Computed values

When Bi4O7 (space group P-1) is calculated with DFT (PBEsol), the hole mass (harmonic mean over directions) is 1.921 m_e and the median energy of the optical transitions is 5.198 eV. When HgCd2BeTe4 (space group I-42m, No. 121) is calculated with rMS-RPBEl, the hole mass (harmonic mean over directions) is 0.183 m_e and the energy of mixing from BeCd3Te4 and BeHg3Te4 in the I-42m structure is 1.706 meV/atom.